Computed values

zinc-doped GaAlAs2 (P-4m2) with [Zn_Ga] = 1.4×10²¹ cm⁻³ (12.5% of that sublattice), ordered alloy, periodically repeated neutral dopants, lattice constants fixed at the undoped r2SCAN values, no SOC by HSE06 on r2SCAN geometries (remark: not checked against measurements) → band velocity at the Fermi surface normalized to the undoped band's (corrected for the dopant array's band folding) 1, unfolded-band spectral weight at kF 87 %, Zn character of the band at the Fermi surface 4.1 %, projection of the pristine host band onto the atom the dopant replaces, at the Fermi surface 1.9 %
InGaZnO4 (R3m) with H on 1% of the O sites (4.9×10²⁰ cm⁻³), crystal with Ga and Zn in separate layers, periodic array of neutral dopants, site beside 1 Ga and 3 Zn, at the undoped r2SCAN lattice, no spin-orbit coupling by DFT (r2SCAN) (remark: not checked against measurements) → band velocity at the Fermi surface normalized to the undoped band's (corrected for the dopant array's band folding) 0.93, unfolded-band spectral weight at kF 96 %, H character of the band at the Fermi surface 0.3 %, projection of the pristine host band onto the atom the dopant replaces, at the Fermi surface 0.5 %
Mo_Ga-substituted α-Ga2O3 (R-3c) at an Mo fraction of 1.56% on the Ga site, 6.5×10²⁰ cm⁻³, periodic charge-neutral doping, pristine r2SCAN lattice constants, SOC not included by DFT (r2SCAN) (remark: not checked against measurements) → folding-corrected conduction band slope dE/dk relative to the undoped band's, at the energy one electron per dopant would fill up to 0.99, unfolded conduction band (CB) weight at the Fermi level for an electron density equal to the dopant density 99 %, Mo character of the conduction band at the Fermi level corresponding to one electron per dopant 0.3 %, replaced-atom character of the undoped conduction band at the energy corresponding to a filling of one electron per dopant 0.8 %
Zn2SnO4 (P4122) with 25% Ti substitution for Sn (3.1×10²¹ cm⁻³), periodic charge-neutral doping, pristine r2SCAN lattice constants, SOC not included by HSE06 on r2SCAN geometries (remark: not checked against measurements) → folding-corrected conduction band slope dE/dk relative to the undoped band's, at the energy one electron per dopant would fill up to 0.83, unfolded conduction band (CB) weight at the Fermi level for an electron density equal to the dopant density 66 %, Ti character of the conduction band at the Fermi level corresponding to one electron per dopant 19 %, replaced-atom character of the undoped conduction band at the energy corresponding to a filling of one electron per dopant 6.1 %
substitutionally Se-doped InAlP2 (P-4m2, 1.56% of P sites, 3.4×10²⁰ cm⁻³), ordered alloy, periodically repeated neutral dopants, lattice constants fixed at the undoped r2SCAN values, no SOC by DFT (r2SCAN) (remark: not checked against measurements) → band velocity at the Fermi surface normalized to the undoped band's (corrected for the dopant array's band folding) 0.99, unfolded-band spectral weight at kF 93 %, Se character of the band at the Fermi surface 2.2 %, projection of the pristine host band onto the atom the dopant replaces, at the Fermi surface 0.6 %
2H-MoTe2:W (P63/mmc, [W] = 5.4×10²⁰ cm⁻³, 4.17% of Mo sites), layered crystal in bulk form, neutral dopant superlattice, r2SCAN+rVV10 cell parameters of the undoped host, SOC excluded by LAK on r2SCAN+rVV10 geometries (remark: not checked against measurements) → folding-corrected conduction band slope dE/dk relative to the undoped band's, at the energy one electron per dopant would fill up to 1, unfolded conduction band (CB) weight at the Fermi level for an electron density equal to the dopant density 99 %, W character of the conduction band at the Fermi level corresponding to one electron per dopant 1.7 %, replaced-atom character of the undoped conduction band at the energy corresponding to a filling of one electron per dopant 3.1 %
Ge_B-doped cubic BN (F-43m) at 1.56% B-site occupancy (1.3×10^21 cm^-3), periodic charge-neutral doping, pristine r2SCAN lattice constants, SOC not included by DFT (r2SCAN) (remark: not checked against measurements) → band velocity at the Fermi surface normalized to the undoped band's (corrected for the dopant array's band folding) 0.99, unfolded-band spectral weight at kF 97 %, Ge character of the band at the Fermi surface 6.4 %, projection of the pristine host band onto the atom the dopant replaces, at the Fermi surface 0.9 %
cubic In2O3 (space group Ia-3) in which P replaces 3.12% of the In atoms (9.5×10²⁰ cm⁻³), charge-neutral periodic doping, site bonded to 6 oxygen atoms, cell fixed to the undoped r2SCAN lattice, dopant site symmetry 2, no spin-orbit interaction by TASK on r2SCAN geometries (remark: not checked against measurements) → band velocity at the Fermi surface normalized to the undoped band's (corrected for the dopant array's band folding) 0.98, unfolded-band spectral weight at kF 88 %, P character of the band at the Fermi surface 0.6 %, projection of the pristine host band onto the atom the dopant replaces, at the Fermi surface 1.7 %